Computed values

Ru (space group Fm-3m), substitutional Ag on the Ru site at the (111) intrinsic stacking fault; r2SCAN (VASP) (remark: this method missed its lab check; the reference site may not be converged); Δγ per 1% of sites (dilute random solution estimate) 27.6 mJ/m²